DFT results

formula & case & theory & remark & result \\
\hline
the reaction SiCl2(CH3)2* → SiCl(CH3)2* + Cl* on Ir(111) & - & harmonic transition-state theory on r²SCAN+rVV10//rev-vdW-DF2 & the same calculation in rev-vdW-DF2 missed its lab check on barriers & decadic logarithm of the forward rate coefficient in s⁻¹ at 200 °C 6.8; decadic logarithm of the forward rate coefficient in s⁻¹ at 300 °C 7.7; decadic logarithm of the forward rate coefficient in s⁻¹ at 400 °C 8.3; base-10 logarithm of the per-site reverse rate constant in s⁻¹ at 300 °C and unit coverages -4.1; base-10 logarithm of the reactive sticking coefficient at 300 °C -2.2 \\
Gd,Ti-codoped polar orthorhombic (Pca2_1) ZrO2 with Gd on 12.5% and Ti on 6.25% of the cation sites and compensating vacancies on 3.12% of the O sites & unstressed, one Zr26Gd4Ti2O62 SQS, uniform polarization inversion, SA-type oxygen displacement across the cation planes, Pbcm structure on the path & HSE06 on r²SCAN+rVV10 geometries & not checked against measurements; the polar phase is strongly distorted & switching barrier E_b 143.4 meV per formula unit \\